formula, case, method, remark, minimum Al–Ru bond length [Å], maximum Al–Ru bond length [Å], shortest Al–Al bond [Å], longest Al–Al bond length [Å], distance from surface Al to the bonded N atom of the adsorbate [Å], distance from surface Al to the bonded Ta atom of the adsorbate [Å]
"bare, unpassivated (110) RuAl", "surface Al atom (bonded to 6 Ru and 2 Al, and to N and Ta of the adsorbate; 0.2 Å above the adsorbate-free surface's top heavy atom) beside reacted Ta(NMe2)5 (split into C8H24N4Ta (on Al and Ru), C2H5N (on Al and Ru) and H (on Ru)), θ = 1.00 nm⁻²", r2SCAN+rVV10, other products may be lower, 2.57, 2.75, 2.93, 2.99, 2.04, 3.30